DFT results

Crystal & Symmetry & Method & Remark & Energy of mixing from CaO and CaTe in the Fm-3m structure [meV/atom] \\
\hline
Ca$_{4}$TeO$_{3}$ & Pm$\bar{3}$m, cubic & LDA & doubtful: the cell and its end members may not have kept one structure & 718.2 \\
Ca$_{2}$TeO & P4/mmm, tetragonal & PBEsol0 & doubtful: it includes the strain energy of another functional's geometry & 745.1 \\